| compound | symmetry | system | method | net spin on the atom (in its Voronoi cell) [electrons] |
|---|---|---|---|---|
| monoclinic HfO2 | P21/c | In on Hf's site next to interstitial Cu, charge +1, spin 1/2, about C1 symmetry, nucleus: Cu with 4 O at 1.90 to 1.93 Å, 1 In at 2.51 Å and 1 Hf at 2.58 Å, part of the defect and with the most spin | PBEsol on HSE06 geometries | 0.519 |